Computed values

reaction TaCl2Br3(g) + e⁻ → TaCl2Br2⁺(g) + Br(g) + 2e⁻
functional: ωB97M-V//ωB97X-D3(BJ)
remark: not checked against measurements
thermodynamic threshold (T = 0 K): 9.83 eV